Simulation summary

crystal; space group; theory; result
ZnNiFe4O8; R3m; r²SCAN+U; "effective mass of conduction electrons within the a–b plane 1.9 m0; m_e* along c 9.1 m0"
NaSrScCl6; P-31c; r²SCAN+rVV10; effective mass of conduction electrons within the a–b plane 11 m0
triclinic C₆H₂₀CuNiO₁₆; No. 2; r²SCAN+U+rVV10; m_e* along [111] 16 m0
orthorhombic GeVF₄; No. 31; r²SCAN+U; "electron effective mass along the a axis 0.83 m0; m_e* along c 1.1 m0; electron effective mass m_e* along the b direction 1.4 m0"
RuBi4Cl2; I4/m; r²SCAN+rVV10; "effective mass of conduction electrons within the a–b plane 0.77 m0; m_e* along c 0.79 m0"
monoclinic Ag₂VF₆; No. 14; r²SCAN+U; "conduction-band effective mass at 2° from the normal to the (001) plane 10 m0; electron effective mass along a direction 2° from [100] 21 m0"
monoclinic TlSbCl₆; No. 15; r²SCAN+rVV10; "m_e* at 10° from [101] 2.4 m0; m_e* at 10° from [101̄] 7.1 m0; electron effective mass m_e* along the b direction 8.6 m0"
monoclinic Ag₃AuF₆; No. 14; r²SCAN; "m_e* at 2° from [101] 1.8 m0; electron effective mass m_e* along the b direction 3.3 m0; m_e* at 15° from [101̄] 4.1 m0"